Calculated properties

| compound | space group | system | functional | remark | result |
|---|---|---|---|---|---|
| Pd2Be | I4/mmm | (110) top surface, current along [1-10], single crystal with fully diffuse surfaces | r2SCAN + a Boltzmann size-effect model | not checked against measurements; its bulk resistivity comes from a calculation that missed its lab check | line resistivity at 295 K (5 nm CD, aspect ratio 1) 21.4 μΩ cm; line resistivity at 295 K (10 nm CD, aspect ratio 1) 12.3 μΩ cm; line resistivity at 295 K (20 nm CD, aspect ratio 1) 7.57 μΩ cm |
| tetragonal LuNi2Si2 | I4/mmm, no. 139 | (111) single crystal, in-plane transport perpendicular to [1-10], fully diffuse surface scattering (p = 0) | r2SCAN + a Boltzmann size-effect model | not checked against measurements; its bulk resistivity comes from a calculation that missed its lab check | line resistivity at 295 K (5 nm CD, aspect ratio 1) 25.0 μΩ cm; line resistivity at 295 K (10 nm CD, aspect ratio 1) 18.5 μΩ cm; line resistivity at 295 K (20 nm CD, aspect ratio 1) 15.2 μΩ cm |
| cubic LiIrIn2 | Fm-3m, no. 225 | (110) single crystal, in-plane transport perpendicular to [1-10], fully diffuse surface scattering (p = 0) | r2SCAN + a Boltzmann size-effect model | not checked against measurements; its bulk resistivity comes from a calculation that missed its lab check | line resistivity at 295 K (5 nm CD, aspect ratio 1) 30.1 μΩ cm; line resistivity at 295 K (10 nm CD, aspect ratio 1) 19.6 μΩ cm; line resistivity at 295 K (20 nm CD, aspect ratio 1) 14.2 μΩ cm |
| V2AlC MAX phase | P63/mmc | averaged over orientations, single crystal with fully diffuse surfaces | RPBE + a Boltzmann size-effect model | not checked against measurements; its bulk resistivity comes from a calculation that missed its lab check | line resistivity at 295 K (5 nm CD, aspect ratio 1) 63.1 μΩ cm; line resistivity at 295 K (10 nm CD, aspect ratio 1) 44.8 μΩ cm; line resistivity at 295 K (20 nm CD, aspect ratio 1) 35.6 μΩ cm; line resistivity at 295 K (50 nm CD, aspect ratio 1) 30.4 μΩ cm |
| LiCu2Si | Fm-3m | (001) top surface, current along [110], single crystal with fully diffuse surfaces | r2SCAN + a Boltzmann size-effect model | not checked against measurements; its bulk resistivity comes from a calculation that missed its lab check | line resistivity at 295 K (5 nm CD, aspect ratio 1) 24.3 μΩ cm; line resistivity at 295 K (10 nm CD, aspect ratio 1) 14.8 μΩ cm; line resistivity at 295 K (20 nm CD, aspect ratio 1) 9.87 μΩ cm |
| B19 AuCd | - | (111) single crystal, in-plane transport perpendicular to [1-10], fully diffuse surface scattering (p = 0) | r2SCAN + a Boltzmann size-effect model | not checked against measurements; its bulk resistivity comes from a calculation that missed its lab check | line resistivity at 295 K (5 nm CD, aspect ratio 1) 25.4 μΩ cm; line resistivity at 295 K (10 nm CD, aspect ratio 1) 17.0 μΩ cm; line resistivity at 295 K (20 nm CD, aspect ratio 1) 12.5 μΩ cm |
| cubic NiSi2 | Fm-3m, no. 225 | orientation-averaged, single crystal, diffuse surface scattering (p = 0) | RPBE + a Boltzmann size-effect model | not checked against measurements; its bulk resistivity comes from a calculation that missed its lab check | line resistivity at 295 K (5 nm CD, aspect ratio 1) 37.2 μΩ cm; line resistivity at 295 K (10 nm CD, aspect ratio 1) 24.3 μΩ cm; line resistivity at 295 K (20 nm CD, aspect ratio 1) 17.7 μΩ cm; line resistivity at 295 K (50 nm CD, aspect ratio 1) 13.9 μΩ cm |
| CrB-type HfAl | Cmcm | averaged over orientations, single crystal with fully diffuse surfaces | r2SCAN + a Boltzmann size-effect model | not checked against measurements; its bulk resistivity comes from a calculation that missed its lab check | line resistivity at 295 K (5 nm CD, aspect ratio 1) 66.0 μΩ cm; line resistivity at 295 K (10 nm CD, aspect ratio 1) 48.1 μΩ cm; line resistivity at 295 K (20 nm CD, aspect ratio 1) 39.4 μΩ cm; line resistivity at 295 K (50 nm CD, aspect ratio 1) 34.5 μΩ cm |
| L12 ScIr3 | Pm-3m | (110) top surface, current along [001], single crystal with fully diffuse surfaces | r2SCAN + a Boltzmann size-effect model | not checked against measurements; its bulk resistivity comes from a calculation that missed its lab check | line resistivity at 295 K (5 nm CD, aspect ratio 1) 36.2 μΩ cm; line resistivity at 295 K (10 nm CD, aspect ratio 1) 28.6 μΩ cm; line resistivity at 295 K (20 nm CD, aspect ratio 1) 24.8 μΩ cm |
| ZrSi2-type HfSi2 | - | (010) single crystal, in-plane transport perpendicular to [001], fully diffuse surface scattering (p = 0) | r2SCAN + a Boltzmann size-effect model | not checked against measurements; its bulk resistivity comes from a calculation that missed its lab check | line resistivity at 295 K (5 nm CD, aspect ratio 1) 53.4 μΩ cm; line resistivity at 295 K (10 nm CD, aspect ratio 1) 33.7 μΩ cm; line resistivity at 295 K (20 nm CD, aspect ratio 1) 23.5 μΩ cm |
| alpha-NbPd3 | - | orientation-averaged, single crystal, diffuse surface scattering (p = 0) | PBEsol + a Boltzmann size-effect model | not checked against measurements; its bulk resistivity comes from a calculation that missed its lab check | line resistivity at 295 K (5 nm CD, aspect ratio 1) 41.9 μΩ cm; line resistivity at 295 K (10 nm CD, aspect ratio 1) 27.5 μΩ cm; line resistivity at 295 K (20 nm CD, aspect ratio 1) 20.1 μΩ cm; line resistivity at 295 K (50 nm CD, aspect ratio 1) 15.7 μΩ cm |
| L21 Ni2TaAl | - | (111) single crystal, in-plane transport perpendicular to [10-1], fully diffuse surface scattering (p = 0) | RPBE + a Boltzmann size-effect model | not checked against measurements; its bulk resistivity comes from a calculation that missed its lab check; the lattice has imaginary phonons at 295 K in one or more functionals | line resistivity at 295 K (5 nm CD, aspect ratio 1) 87.5 μΩ cm; line resistivity at 295 K (10 nm CD, aspect ratio 1) 74.1 μΩ cm; line resistivity at 295 K (20 nm CD, aspect ratio 1) 67.8 μΩ cm |
| cubic LiRhAl2 | Fm-3m, no. 225 | orientation-averaged, single crystal, diffuse surface scattering (p = 0) | RPBE + a Boltzmann size-effect model | not checked against measurements; its bulk resistivity comes from a calculation that missed its lab check | line resistivity at 295 K (5 nm CD, aspect ratio 1) 25.9 μΩ cm; line resistivity at 295 K (10 nm CD, aspect ratio 1) 17.5 μΩ cm; line resistivity at 295 K (20 nm CD, aspect ratio 1) 13.2 μΩ cm; line resistivity at 295 K (50 nm CD, aspect ratio 1) 10.7 μΩ cm |
| orthorhombic CaAg | Cmcm, no. 63 | single-crystalline, (101) top surface, I ∥ [10-1], specularity parameter p = 0 at all surfaces | r2SCAN + a Boltzmann size-effect model | not checked against measurements; its bulk resistivity comes from a calculation that missed its lab check | line resistivity at 295 K (5 nm CD, aspect ratio 1) 42.9 μΩ cm; line resistivity at 295 K (10 nm CD, aspect ratio 1) 26.8 μΩ cm; line resistivity at 295 K (20 nm CD, aspect ratio 1) 18.5 μΩ cm |
| PtIn2 | Fm-3m | averaged over orientations, single crystal with fully diffuse surfaces | r2SCAN + a Boltzmann size-effect model | not checked against measurements; its bulk resistivity comes from a calculation that missed its lab check | line resistivity at 295 K (5 nm CD, aspect ratio 1) 24.1 μΩ cm; line resistivity at 295 K (10 nm CD, aspect ratio 1) 14.8 μΩ cm; line resistivity at 295 K (20 nm CD, aspect ratio 1) 10.1 μΩ cm; line resistivity at 295 K (50 nm CD, aspect ratio 1) 7.34 μΩ cm |
| CrB-type ZrSi | - | orientation-averaged, single crystal, diffuse surface scattering (p = 0) | r2SCAN + a Boltzmann size-effect model | not checked against measurements; its bulk resistivity comes from a calculation that missed its lab check | line resistivity at 295 K (5 nm CD, aspect ratio 1) 60.6 μΩ cm; line resistivity at 295 K (10 nm CD, aspect ratio 1) 36.9 μΩ cm; line resistivity at 295 K (20 nm CD, aspect ratio 1) 24.8 μΩ cm; line resistivity at 295 K (50 nm CD, aspect ratio 1) 17.5 μΩ cm |
| tetragonal YRu2Si2 | I4/mmm, no. 139 | single-crystalline, (110) top surface, I ∥ [1-11], specularity parameter p = 0 at all surfaces | r2SCAN + a Boltzmann size-effect model | not checked against measurements; its bulk resistivity comes from a calculation that missed its lab check | line resistivity at 295 K (5 nm CD, aspect ratio 1) 34.0 μΩ cm; line resistivity at 295 K (10 nm CD, aspect ratio 1) 23.2 μΩ cm; line resistivity at 295 K (20 nm CD, aspect ratio 1) 17.9 μΩ cm |
| epsilon-NiIn | - | single-crystalline, (0001) top surface, I ∥ [11-20], specularity parameter p = 0 at all surfaces | r2SCAN + a Boltzmann size-effect model | not checked against measurements; its bulk resistivity comes from a calculation that missed its lab check | line resistivity at 295 K (5 nm CD, aspect ratio 1) 98.2 μΩ cm; line resistivity at 295 K (10 nm CD, aspect ratio 1) 63.9 μΩ cm; line resistivity at 295 K (20 nm CD, aspect ratio 1) 44.6 μΩ cm |
| LaCu2 | P6/mmm | averaged over orientations, single crystal with fully diffuse surfaces | RPBE + a Boltzmann size-effect model | not checked against measurements; its bulk resistivity comes from a calculation that missed its lab check | line resistivity at 295 K (5 nm CD, aspect ratio 1) 44.9 μΩ cm; line resistivity at 295 K (10 nm CD, aspect ratio 1) 32.1 μΩ cm; line resistivity at 295 K (20 nm CD, aspect ratio 1) 25.7 μΩ cm; line resistivity at 295 K (50 nm CD, aspect ratio 1) 22.2 μΩ cm |
| D022 Al3Hf | I4/mmm, no. 139 | D0_22 structure, (110) single crystal, in-plane transport perpendicular to [1-11], fully diffuse surface scattering (p = 0) | r2SCAN + a Boltzmann size-effect model | not checked against measurements; its bulk resistivity comes from a calculation that missed its lab check | line resistivity at 295 K (5 nm CD, aspect ratio 1) 33.9 μΩ cm; line resistivity at 295 K (10 nm CD, aspect ratio 1) 21.8 μΩ cm; line resistivity at 295 K (20 nm CD, aspect ratio 1) 15.5 μΩ cm |
| ScCu2 | I4/mmm | (101) top surface, current in that plane and perpendicular to [010], single crystal with fully diffuse surfaces | r2SCAN + a Boltzmann size-effect model | not checked against measurements; its bulk resistivity comes from a calculation that missed its lab check | line resistivity at 295 K (5 nm CD, aspect ratio 1) 44.7 μΩ cm; line resistivity at 295 K (10 nm CD, aspect ratio 1) 29.5 μΩ cm; line resistivity at 295 K (20 nm CD, aspect ratio 1) 21.7 μΩ cm |
| ScCo2Si2 | I4/mmm | (101) top surface, current in that plane and perpendicular to [010], single crystal with fully diffuse surfaces | r2SCAN + a Boltzmann size-effect model | not checked against measurements; its bulk resistivity comes from a calculation that missed its lab check | line resistivity at 295 K (5 nm CD, aspect ratio 1) 29.5 μΩ cm; line resistivity at 295 K (10 nm CD, aspect ratio 1) 19.7 μΩ cm; line resistivity at 295 K (20 nm CD, aspect ratio 1) 14.8 μΩ cm |
| CsCl-type RuGa | - | orientation-averaged, single crystal, diffuse surface scattering (p = 0) | r2SCAN + spin-orbit coupling + a Boltzmann size-effect model | not checked against measurements; its bulk resistivity comes from a calculation that missed its lab check | line resistivity at 295 K (5 nm CD, aspect ratio 1) 22.5 μΩ cm; line resistivity at 295 K (10 nm CD, aspect ratio 1) 16.3 μΩ cm; line resistivity at 295 K (20 nm CD, aspect ratio 1) 13.3 μΩ cm; line resistivity at 295 K (50 nm CD, aspect ratio 1) 11.6 μΩ cm |
| cubic Au2ScAl | Fm-3m, no. 225 | (110) single crystal, in-plane transport perpendicular to [1-10], fully diffuse surface scattering (p = 0) | r2SCAN + a Boltzmann size-effect model | not checked against measurements; its bulk resistivity comes from a calculation that missed its lab check; the phonons aren't converged; the lattice has imaginary phonons at 295 K in one or more functionals | line resistivity at 295 K (5 nm CD, aspect ratio 1) 56.2 μΩ cm; line resistivity at 295 K (10 nm CD, aspect ratio 1) 49.1 μΩ cm; line resistivity at 295 K (20 nm CD, aspect ratio 1) 45.6 μΩ cm |